First-principles data

| Compound | Space group | Theory | Remark | Formation enthalpy [eV atom⁻¹] |
|---|---|---|---|---|
| ZrPtSe$_3$Te | P3m1, trigonal | r²SCAN | doubtful: it includes the strain energy of another functional's geometry | -0.99 |
| VW$_2$S$_4$ | C2/m, monoclinic | PET-OMat-S (machine-learned potential) | - | -0.64 |
| NaLi3Be2Te3S | Cm | r²SCAN | - | -0.92 |
| GeSi4C5 | I-4 | LDA | doubtful: it includes the strain energy of another functional's geometry | -0.16 |
| Ti$_3$W$_5$ | I-4m2, tetragonal | PET-OMAD-S (machine-learned potential) | - | -0.06 |
| CsK$_2$TlF$_4$ | Cm, monoclinic | r²SCAN | - | -2.60 |
| CsPbBiBr$_6$ | P312, trigonal | PET-MAD-S 1.6 (machine-learned potential) | - | -1.33 |
| Pd2B | C2/m | WC | doubtful: it includes the strain energy of another functional's geometry | -0.22 |